Simulation summary

compound & space group & case & method & remark & result \\
\hline
rhombohedral ordered InTe₀.₅Se₀.₂₅S₀.₂₅ & R3m, no. 160 & substitutional Sb on the Te site (site 1 of 2), substituted fraction x = 1/8 & HSE06+D3(BJ) & doubtful: the cell isn't fully relaxed & ΔE_sub 1.63 eV \\
orthorhombic Al₆PAs₅ & C222, no. 21 & substitutional Sn on the As site (site 1 of 3), substituted fraction x = 1/10 & r²SCAN+rVV10 & doubtful & total magnetic moment per cell 0.333 μB; maximum spin magnetic moment on a single atom 0.075 μB \\